thermal ALD of HfN on Hf/N-terminated HfN(100) from Hf(N(CH3)2)4, then NH3, then H2, doses: 10 Pa for 2 s then 100 Pa for 10 s then 100 Pa for 10 s, with 5 s purges by a mean-field microkinetic model on r²SCAN+rVV10//rev-vdW-DF2 (worse than guessing on published processes) (remark: this model missed its lab check; the model lacks some of a nitride's states, so a lack of growth may be false; growth from the precursor alone may be false; the model has no sink for the precursor's carbon, so any that stays limits growth; self-limited growth, off the film's composition, with solid C favoured) -> net Hf growth per cycle at 300 °C 0.27 atoms/nm², net N growth per cycle at 300 °C 0.36 atoms/nm²
thermal ALD of HfSi on Si-terminated HfSi(210) (axes b < c < a) from Hf(CH3)2Cp2, then SiHCl3, then H2, doses: 10 Pa for 2 s then 100 Pa for 10 s then 100 Pa for 10 s, with 5 s purges by a mean-field microkinetic model on r²SCAN+rVV10//rev-vdW-DF2 (worse than guessing on published processes) (remark: this model missed its lab check; the model has no sink for the precursor's carbon, so any that stays limits growth; some by-products' volatility is assumed; no growth of HfSi, with solid HfC favoured; that may be false, as this functional puts deposition too far uphill; the amount may depend on the film's assumed reach) -> net Hf growth per cycle at 300 °C 0.00 atoms/nm², net Si growth per cycle at 300 °C 0.00 atoms/nm²